Simulation summary

r²SCAN predicts that Pd8In3Sn in P-6m2 (at 4 GPa) has a ΔV/V of -2.477 %.